Simulation summary

reaction MoHCp2Cl* → MoCp2Cl* + H* on Mo(110) by RPBE//rev-vdW-DF2 (remark: an adsorbate's ring lies on the surface, and has nearly left its metal) => activation energy from the adsorbed reactant 0.23 eV